Compound, Space group, Case, Method, Remark, Result
zinc-blende GaAs, F-43m, "vacancy of As next to a vacancy of Ga, in its lowest form at each charge", hybrid DFT (HSE06), -, (+/0) level relative to the valence band maximum 0.11 eV; ∂(ε(+1/0) − E_VBM)/∂P -23 meV/GPa; pressure coefficient of E_C − ε(+1/0) 140 meV/GPa
free-standing (001) slab of polar orthorhombic (Pca21) Hf₀.₅Zr₀.₅O₂ with 2 cation layers, -, "polar c axis, layer-by-layer Hf/Zr ordering, 2 adsorbed H₂O per face per 26 Å² surface unit cell", r2SCAN on r2SCAN+rVV10 geometries, not checked against measurements; it may have no barrier to the lower form; sensitive to the arrangement of H; only metastable, vacuum level of the positively polarized surface relative to the negatively polarized surface -0.33 eV
"adsorbed Ge atom on suspended monolayer GeSe with the puckered, black-phosphorus-like structure", -, -, r2SCAN+rVV10, -, stable charge state at midgap Fermi level 0.00 e
short-circuited Mo(110)/Hf₀.₅Zr₀.₅O₂(001)/Mo(110) capacitor with a polar Pca2_1 film, -, "8 cation planes thick, ordered alloy, bcc Mo strained to fit the film, single domain, polarization counted from cubic fluorite, with Si in place of all the outermost cations at its top interface, polarized away from the top interface", LDA on r2SCAN+rVV10 geometries, not checked against measurements, out-of-plane electric field in the film (negative when opposite to the polarization) -0.2 MV/cm